r²SCAN gives a Zn atom (bonded to 5 O; 3.77 Å from the defect) at interstitial H (charge +1; as a hydroxyl; nearest metals In at 2.6 Å, In at 2.7 Å, Ga at 3.0 Å, Ga at 3.0 Å and Zn at 3.4 Å) in amorphous InGaZnO4 (remark: not checked against measurements; a learned potential made the glass; without the cell's charged background, about 0.2 eV higher per unit of positive charge; with the core hole its sign may differ) an initial-state ΔBE(Zn 1s) vs. the Zn mean in the defect-free film of 0.15 eV and a ΔE$_{B}$(Zn 1s, initial state) with respect to the same site in the defect-free cell of -0.01 eV.